First-principles data

According to the RPA on formation and cohesion (on r2SCAN's orbitals), CaCo2B6 (space group Immm) has a cohesive energy in the random-phase approximation of 5.15 eV atom⁻¹.
At the the RPA on formation and cohesion (on r2SCAN's orbitals) level, irarsite (IrAsS) (space group P213) shows a cohesive energy in the random-phase approximation of 4.95 eV atom⁻¹.
According to the RPA on formation and cohesion (on r2SCAN's orbitals), C49-titanium disilicide has a cohesive energy in the random-phase approximation of 4.97 eV atom⁻¹.
At the the RPA on formation and cohesion (on r2SCAN's orbitals) level, InNTi2 (space group P6_3/mmc, hexagonal) shows a cohesive energy in the random-phase approximation of 5.20 eV atom⁻¹.
According to the RPA on formation and cohesion (on r2SCAN's orbitals), Ga2N3Ti5 (space group R-3m, rhombohedral) has a cohesive energy in the random-phase approximation of 5.60 eV atom⁻¹.
According to the RPA on formation and cohesion (on r2SCAN's orbitals), C14 ZrAl2 (space group P63/mmc) has a cohesive energy in the random-phase approximation of 4.70 eV atom⁻¹.
According to the RPA on formation and cohesion (on r2SCAN's orbitals), NaSn3Te4 (space group Cmmm, orthorhombic) has a cohesive energy in the random-phase approximation of 2.90 eV atom⁻¹.
At the the RPA on formation and cohesion (on r2SCAN's orbitals) level, L12 Co3Ta (space group Pm-3m, cubic) shows a cohesive energy in the random-phase approximation of 5.30 eV atom⁻¹.
At the the RPA on formation and cohesion (on r2SCAN's orbitals) level, Al2MnSi (space group P6_3/mmc, hexagonal) shows a cohesive energy in the random-phase approximation of 3.58 eV atom⁻¹.
At the the RPA on formation and cohesion (on r2SCAN's orbitals) level, AlCo2Sn (space group Fm-3m, cubic) shows a cohesive energy in the random-phase approximation of 3.91 eV atom⁻¹.
As measured, NiZr (Cmcm) has a cohesive energy of 5.88 eV per atom (B33 (CrB type)). According to the RPA on formation and cohesion (on r2SCAN's orbitals), CrB-type NiZr has a cohesive energy in the random-phase approximation of 5.54 eV atom⁻¹.
According to the RPA on formation and cohesion (on r2SCAN's orbitals), N3Y2Zr2 (space group C2/m, monoclinic) has a cohesive energy in the random-phase approximation of 6.57 eV atom⁻¹.
According to the RPA on formation and cohesion (on r2SCAN's orbitals), NSiTi3 (space group Cmcm, orthorhombic) has a cohesive energy in the random-phase approximation of 5.78 eV atom⁻¹.
At the the RPA on formation and cohesion (on r2SCAN's orbitals) level, C2Nb2Zr (space group R-3m, rhombohedral) shows a cohesive energy in the random-phase approximation of 7.57 eV atom⁻¹.
At the the RPA on formation and cohesion (on r2SCAN's orbitals) level, C4OZr8 (space group P-4m2, tetragonal) shows a cohesive energy in the random-phase approximation of 7.09 eV atom⁻¹.